Calculated properties

GaAl₆N₇ (space group Imm2, orthorhombic), carbon substitutional on nitrogen (site 1 of 4), C doping level: 7.14% by r2SCAN+SOC -> total magnetic moment per cell 0.998 Bohr magnetons, largest atomic spin magnetic moment 0.344 Bohr magnetons, largest orbital moment magnitude on any atom 0.000 Bohr magnetons